Calculations on MgTlO6I (P312) with r2SCAN yield a cell length a of 5.179 Å, a length of lattice vector c of 4.688 Å and a density of 6.885 g/cm3.
Calculations on FeIr2Zn (P4/mmm) with PBEsol yield a cell length a of 2.715 Å, a length of lattice vector c of 7.121 Å, a density of 15.99 g/cm3, a mean distance to the closest neighbouring atom of 2.584 Å, a minimum distance from Zn to its nearest neighbors of 2.691 Å and a maximum first-shell Zn–neighbour separation r_max of 2.715 Å.
With PBEsol, we obtain for MnW5 (Cmmm) (collinear AFM, moments changing sign from one (001) plane to the next) a cell length a of 4.390 Å, a cell length b of 13.10 Å, a length of lattice vector c of 3.113 Å, a density of 18.07 g/cm3 and a mean distance to the closest neighbouring atom of 2.652 Å.
Calculations on Pt4Se (P-421c) with r2SCAN yield a cell length a of 5.498 Å, a length of lattice vector c of 5.365 Å, a density of 17.60 g/cm3 and a mean distance to the closest neighbouring atom of 2.546 Å.
Calculations on CsRbK2Pt2Te4 (C2) (+1% biaxial strain in the (010) plane) with HSE06 yield a cell length a of 9.215 Å, a cell length b of 10.70 Å, a length of lattice vector c of 8.114 Å, a density of 5.538 g/cm3, a mean distance to the closest neighbouring atom of 3.044 Å and a minimum distance from Pt to its nearest neighbors of 2.653 Å.
With r2SCAN, we obtain for TaW7 (C2/m) (ε_[100] = -0.8%, uniaxial) a cell length a of 5.466 Å, a cell length b of 9.025 Å, a length of lattice vector c of 5.288 Å, a density of 18.97 g/cm3, a mean distance to the closest neighbouring atom of 2.732 Å and a minimum distance from W to its nearest neighbors of 2.729 Å.
With HSE06+D3, we obtain for SbAlCl6 (C2/m) (-1% biaxial strain in the (010) plane) a cell length a of 14.48 Å, a cell length b of 11.69 Å, a length of lattice vector c of 6.430 Å, a density of 2.354 g/cm3, a mean distance to the closest neighbouring atom of 2.206 Å and a minimum distance from Sb to its nearest neighbors of 2.317 Å.
With HSE06+D3, we obtain for N (P63/mmc) (+1% biaxial strain in the (0001) plane) a cell length a of 3.703 Å, a density of 1.061 g/cm3, a mean distance to the closest neighbouring atom of 1.102 Å, a minimum distance from N to its nearest neighbors of 1.102 Å and a maximum first-shell N–neighbour separation r_max of 1.102 Å. In the lab, unstrained N2 (hexagonal, P63/mmc) shows a = 4.03, c = 6.59 Å (39 K). In the lab, unstrained N2 (β, hcp, P63/mmc) shows a density of 0.982 g/cm³ (45 K, X-ray diffraction).